Simulation summary

At the PET-MAD-S 1.6 (machine-learned potential) level, the indium cadmium gallium fluoride InCdGaF₆ (P312) shows a Hill shear modulus of 8.93 GPa, a Hill Young's modulus E_H of 24.76 GPa, an elastic stiffness coefficient c11 of 71.58 GPa, an elastic stiffness coefficient c12 of 53.67 GPa, an elastic stiffness coefficient c13 of 24.84 GPa and an elastic stiffness coefficient c33 of 30.77 GPa.
According to GGA-PBEsol, MgSiPSb (Cc) (remark: doubtful) has a static ε_r of 14.0.